First-principles data

Within TASK, O-vacancy defect near the interface of an amorphous HfO₂ film on amorphous InGa₃Zn₂O₈ (0.1 Å into the amorphous HfO2 from interface 2, at a site bonded to 2 Hf + 1 In + 1 Zn) (remark: one site in one model; shallow levels aren't counted; the defect moves or rebonds away from this site; a lower structure may be missing) is found to have a stable defect charge from VBM to CBM of amorphous InGa₃Zn₂O₈ of 2 e.